Computed values

alpha-cristobalite SiO₂ (101) surface carrying 4.9 × 10¹⁴ single silanols/cm², band of the O-H stretch of weakly hydrogen-bonded OH bonded to Hf (one mode per cell) at the reacting site before the step O-Hf(C5H5)(OH)2* + H2O → O-Hf(OH)3* + CpH (earlier: HfCp(NMe2)3 binds at O-H and loses NMe2 as HNMe2, then H2O replaces the grafted group's NMe2 with OH, releasing HNMe2 (twice)), 1.6 nm² cell by r2SCAN+rVV10 (remark: such values missed their lab check in r2SCAN+rVV10; rough for a hydrogen-bonded group) => anharmonic frequency (Morse estimate) 3514 1/cm